DFT results

r2SCAN+U gives MnFe2O4 [Cmcm] a ρ_calc of 5.42 g/cm3 and a formation energy with respect to competing phases of 83 meV/atom. In experiments on MnFe2O4 (spinel, Fd-3m), the density is 5.03 g/cm³.

r2SCAN gives Y3MgSn2 [No. 31] a ρ_calc of 5.30 g/cm3, a formation energy with respect to competing phases of 75 meV/atom, an atomization energy per atom of 4.10 eV atom⁻¹ and a density of states at the Fermi level of 0.39 per eV per atom.

r2SCAN gives VRu2B [No. 82] a ρ_calc of 9.53 g/cm3, a formation energy with respect to competing phases of 135 meV/atom, an atomization energy per atom of 6.19 eV atom⁻¹ and a density of states at the Fermi level of 0.71 per eV per atom.

r2SCAN predicts that LiSrP [No. 216] has a ρ_calc of 2.63 g/cm3 and an atomization energy per atom of 3.27 eV atom⁻¹.

r2SCAN+rVV10 predicts that RhSbTeO6 [No. 163] has a ρ_calc of 6.90 g/cm3, a formation energy with respect to competing phases of 115 meV/atom and an atomization energy per atom of 4.30 eV atom⁻¹.

r2SCAN predicts that SrMoO3 [P63/mmc] has a ρ_calc of 5.99 g/cm3, an atomization energy per atom of 5.79 eV atom⁻¹ and a density of states at the Fermi level of 0.254 per eV per atom. In experiments on SrMoO3 (perovskite, Pm-3m), the density is 6.12 g/cm³ (from unit-cell volume).

r2SCAN predicts that Y2Pt3Si [Pmc21] has a ρ_calc of 11.51 g/cm3, a formation energy with respect to competing phases of 82 meV/atom, an atomization energy per atom of 6.21 eV atom⁻¹ and a density of states at the Fermi level of 0.48 per eV per atom.

r2SCAN predicts that Al6Ge [No. 38] has a ρ_calc of 3.23 g/cm3, a formation energy with respect to competing phases of 18 meV/atom, an atomization energy per atom of 3.62 eV atom⁻¹ and a density of states at the Fermi level of 0.33 per eV per atom.